- KYbS2, (11-20) film, slab thickness of about 8 Å: r2SCAN meta-GGA (remark: 4f levels left out) ionization potential 4.75 eV
- HgZn2S3, (11-20) film, about 8 Å thick (on the ordered crystal's own axes), with Te for the outermost S: TASK ionization potential 5.82 eV